* gaseous CrO2Br2⁺, doublet, rearranged, cation of: dibromodioxochromium: ωB97X-D3(BJ) minimum internuclear distance r_min(Cr–O) 1.501 Å, minimum internuclear distance r_min(Cr–Br) 2.188 Å
* gaseous CrO2(OtBu)2: PBE0-D3(BJ) shortest Cr-O bond in the coordination sphere of the central atom 1.554 Å, r_max(Cr–O), central atom to ligand 1.725 Å, intrinsic atomic orbital (IAO) charge of the central Cr atom 1.50 e, net atomic charge of the central chromium atom by Bader partitioning 2.19 e
* gaseous CrO2H(OiPr), name: hydrido(isopropoxo)dioxochromium: ωB97X-D3(BJ) minimum center–ligand bond length r(Cr–O) 1.545 Å, longest Cr–O distance from the central atom to a ligand 1.706 Å, centre-to-ligand Cr–H distance 1.553 Å, smallest H–Cr–O bond angle 101 °, ∠(H–Cr–O)_max 106 °, smallest angle between two Cr–O bonds at the same Cr atom 113 °